DFT results

BaAl4 (I4/mmm), (100) surface, 6.8 Å thick / DFT (PBEsol) / surface energy per unit area: 0.93 J/m^2
SrSnO2, sheet / DFT (PBE) (remark: doubtful) / electron affinity: 0.93 eV
monoclinic sodium hydroxide, (010) surface, 8.4 Å thick / PBE+D3(BJ) / calculated E_g (direct): 2.743 eV
BaSb2 (C2/m), (010) surface, 12.9 Å thick / DFT (PBE) / calculated band-gap energy: 0.00 eV
InGa5P3As3 (Pm) / DFT (PBEsol) / formation energy per atom: -0.32 eV/atom
RuFe2Ni (P4/mmm) / PET-OMat-S (machine-learned potential) / isotropic shear modulus μ (Hill approximation): 52.92 GPa / polycrystalline Young's modulus (Hill): 143.2 GPa / c11: 195.2 GPa / c12: 170.0 GPa / c13: 134.3 GPa / c33: 201.9 GPa
scheelite-type lutetium orthovanadate, (001) surface, 11.0 Å thick / DFT (r2SCAN) / surface energy per unit area: 0.86 J/m^2
chalcopyrite AgInSe2 (I-42d), neutral In-on-Ag antisite, 32-atom cell, from the pure elements / PET-OMAD-S+D3(BJ) (machine-learned potential) / ΔE_f: 0.37 eV
HfTiGe2Si2 (F222), (110) surface, 6.5 Å thick / r2SCAN+SOC / electronic density of states near the Fermi level (within about 0.2 eV): 0.429 states/eV per atom
barium aluminum tantalate (Ba2AlTaO6) (P4/mmm), Pb at the Al position (Pb(Al)), 1/4 substitution / r2SCAN+rVV10 / net spin magnetisation per cell: 1 Bohr magnetons / maximum atom-resolved spin moment: 0.249 Bohr magnetons
Hf2ZrSn3N8 (C2/m) / DFT (PBEsol) / volume: 13.2 Å3/atom
Li3Zn2SbO6 (C2/m), (010) surface, 13.4 Å thick / DFT (LDA) / surface energy per unit area: 1.20 J/m^2
CsKGe2I6 (R3m) / DFT (PBEsol) (remark: doubtful: the cell and its end members may not have kept one structure) / mixing enthalpy with respect to R3m CsGeI3 and R3m KGeI3: 0.596 meV/atom
VTaNbC3 (P3m1), neutral vanadium-on-Nb antisite defect, 24-atom supercell, referenced to the pure elements / PET-MAD-S 1.6 (machine-learned potential) / ΔE_f: 0.36 eV
MnCoB4 (Pmm2), (110) surface, 4.7 Å thick / PET-OMat-S (machine-learned potential) / surface energy per unit area: 2.10 J/m^2
Zr2TaNbN4 (Pmm2), Sc at the Zr position (Sc(Zr)) (site 1 of 2), with 25% scandium / DFT (PBEsol) / electronic density of states near the Fermi level (within about 0.4 eV): 0.339 states/eV per atom